Computed values

We ran mBEEF on Mo$_2$SnS$_6$ (P-3m1) (lattice parameters set to Hf$_2$SnS$_6$ values) and found that its magnetic moment per atom is 0.09 μB per atom.